With r2SCAN+rVV10, we obtain for the reaction Mo(MeCp)(CO)2(NO) → Mo(MeCp)(CO)2(NO)* (between the inhibitors; Mo(MeCp)(CO)2(NO) = dicarbonyl(methylcyclopentadienyl)(nitrosyl)molybdenum) at a full inhibitor layer of (dimethylamino)trimethylsilane (bound by SiMe3(NMe2) → SiC5H14N* + ½ H2; 2.0 per nm²) on Mo(110) (clean surface) (simulation cell cross-section 1.54 nm²) (remark: not checked against measurements; the inhibitors move aside, over an unknown barrier) a reaction energy (from the separated reactants to the adsorbed products) of -5.79 eV.

With RPBE//rev-vdW-DF2, we obtain for RuO₂(a) → RuO(a) + O(a) on the Ru(0001) surface with a preadsorbed nitrogen density of 5.9 atoms/nm² (cell cross-section 1.02 nm^2) (remark: this method puts whole depositions too far uphill) a reaction energy (each species adsorbed separately) of -0.38 eV.

With rev-vdW-DF2//r2SCAN+rVV10, we obtain for the reaction O-H* + Hf(NMe2)4 → O-Hf(NMe2)3* + HNMe2 (Hf(NMe2)4 = tetrakis(dimethylamido)hafnium) at a full inhibitor layer of 1,3-diisopropylimidazol-2-ylidene (bound by IiPr + H* → C9H17N2*; 0.7 per nm²) on amorphous SiO₂ with 4.1×10¹⁴ OH/cm² (simulation cell cross-section 1.45 nm²) (remark: not checked against measurements; one patch of a glass that a learned potential made; the slab has a lower form) a reaction energy (from the separated reactants to the adsorbed products) of -2.03 eV and a reaction energy (from the separated reactants to the separated products) of -1.46 eV.

Calculations on the reaction Rh(MeCp)* → Rh(cyclo[C(CH2)CHCHCHCH])* + H* on Rh(111) with r2SCAN+rVV10//rev-vdW-DF2 (remark: this method puts whole depositions too far uphill; the slab's lower magnetic state isn't used) yield a reaction energy (each species adsorbed separately) of -0.43 eV.